Calculated properties

[vdW-DF2] La5CS4(110) surface (space group I4/m, tetragonal), 6.4 Å thick film (remark: doubtful: it includes the strain energy of another functional's geometry): surface energy = 0.81 J m⁻²
[DFT (r2SCAN)] Heusler InNi2Mg: mean atomic volume = 14.3 Å^3/atom
[DFT-PBEsol] Si4CGe3 (space group P3m1, trigonal): electronic DOS in a window of about ±0.4 eV centered on the Fermi energy = 0.132 states/eV per atom
[r²SCAN+SOC] BaSr4Ca4 (space group I4/mmm), neutral Ba-on-Sr antisite, 27-atom cell: electronic DOS in a window of about ±0.4 eV centered on the Fermi energy = 1.225 states/eV per atom
[DFT (r2SCAN)] phenacite-type Ge3N4, Rh(Ge), 1 out of 18: total spin moment m_s of the cell = 1 μB
[SCAN+rVV10] In2S3 (space group R-3c, rhombohedral), As(S), 1 out of 18 (remark: doubtful: it includes the strain energy of another functional's geometry): substitution energy E_sub = 2.38 eV
[SOGGA] SnInSr2 (space group P21/m, monoclinic), Ca(Sr) (next to 4 In and 3 Sn), 1 out of 16 (remark: doubtful: it includes the strain energy of another functional's geometry): substitution energy E_sub = 0.07 eV
[hybrid DFT (HSE06)] CoCl3 (space group R-3, rhombohedral), isolated sheet, 3 monolayers: calculated band gap = 3.41 eV
[PBEsol+D3(BJ)] CaF2 (space group Fm-3m), Bi substituting for Ca, 1 in 16: total spin moment m_s of the cell = 1 μB, largest local magnetic moment (spin contribution) = 0.470 μB
[r²SCAN+SOC] PtLaSiGe (space group Amm2, orthorhombic): mean atomic volume = 20.4 Å^3/atom
[optB86b-vdW] GeTe (space group P3m1), sheet, 3 layers (remark: doubtful): valence band maximum below the vacuum level = 4.89 eV
[r²SCAN+rVV10] Ni4La2GeSi3 (space group P-4m2, tetragonal): electronic DOS in a window of about ±0.4 eV centered on the Fermi energy = 0.597 states/eV per atom
[rVV10] GaZn3Y3La (space group R3m, rhombohedral): electronic DOS in a window of about ±0.4 eV centered on the Fermi energy = 0.877 states/eV per atom
[DFT (LDA)] Zn2GeSiN4 (space group Pm), neutral N-on-Zn antisite (4-fold site), 32-atom cell: calculated electronic gap between occupied and empty levels = 0.542 eV
[DFT (r2SCAN)] Ti4La3SrO12 (space group Pmm2, orthorhombic), F(O) (site 2 of 6), 1 out of 24: electronic DOS in a window of about ±0.4 eV centered on the Fermi energy = 0.419 states/eV per atom
[DFT (r2SCAN)] Ni6Pt2FeMn3 (space group Pmm2, orthorhombic), neutral Mn(Ni) (site 3 of 3), 24-atom simulation cell: electronic DOS in a window of about ±0.4 eV centered on the Fermi energy = 0.527 states/eV per atom, spin polarisation of the electronic states near the Fermi level = -27.49 %, total spin moment m_s of the cell = 41.41 μB, largest local magnetic moment (spin contribution) = 3.800 μB